First-principles data

Sr2Ag in Pnnm, no. 58, 4 GPa by LDA (VWN) -> electronic density of states near the Fermi level (within about 0.2 eV) 0.717 states/eV per atom
Hf3N in P6322, no. 182 by vdW-DF-C09 -> electronic density of states near the Fermi level (within about 0.2 eV) 0.433 states/eV per atom
LuYRu2Si2 in P4mm, no. 99 by r2SCAN+SOC -> electronic density of states near the Fermi level (within about 0.2 eV) 0.543 states/eV per atom
YAu2Al in Fm-3m, no. 225 by DFT-r2SCAN -> electronic density of states near the Fermi level (within about 0.2 eV) 0.405 states/eV per atom
Sr2IrPtN2 in Pmmm, no. 47 by optB88-vdW -> electronic density of states near the Fermi level (within about 0.2 eV) 0.296 states/eV per atom
TaTiMo2Si4 in Pm by rev-vdW-DF2 -> electronic density of states near the Fermi level (within about 0.2 eV) 0.507 states/eV per atom
ε1-Cu3Ge in Pmmn, +0.75% biaxial strain in the (001) plane by PBEsol+D3(BJ) -> electronic density of states near the Fermi level (within about 0.2 eV) 0.262 states/eV per atom
BaAgO2 in Cmmm, no. 65, in the SrAgO2 lattice by SG4 -> electronic density of states near the Fermi level (within about 0.2 eV) 0.388 states/eV per atom
Zn2Al in Fm-3m, no. 225 by DFT-PBEsol -> electronic density of states near the Fermi level (within about 0.2 eV) 0.329 states/eV per atom, mean Fermi speed 12.42 10⁵ m/s, orientationally averaged unscreened plasma frequency 8.850 eV, directionally averaged resistivity–mean free path product 8.067 10⁻¹⁶ Ω m²
Ag2CuAl in Pmmm by DFT (LDA) -> electronic density of states near the Fermi level (within about 0.2 eV) 0.265 states/eV per atom, mean Fermi speed 11.43 10⁵ m/s
TiTaGaAl in Pmmm, no. 47 by vdW-DF-cx -> electronic density of states near the Fermi level (within about 0.2 eV) 0.561 states/eV per atom, mean Fermi speed 5.053 10⁵ m/s
Fe3Zn in P-6m2, no. 187 by DFT-r2SCAN -> electronic density of states near the Fermi level (within about 0.2 eV) 0.742 states/eV per atom, mean Fermi speed 2.900 10⁵ m/s